First-principles data

Formula & System & Method & Remark & LTC at 300 K with the defect modelled solely by changes in interatomic force constants [W m⁻¹ K⁻¹] \\
\hline
4H-SiC & Cd_Si center, polytype 4H, site Si_h, q = -2, N_def = 1E20 cm^-3, carrier scattering excluded, direction-averaged & HSE06 (partly with r²SCAN force constants) + T-matrix and Boltzmann transport & the same calculation in r2SCAN missed its lab check on dopants that give free carriers; the defect's scattering is probably a little low; from a small supercell, whose images affect the defect strongly & 302 \\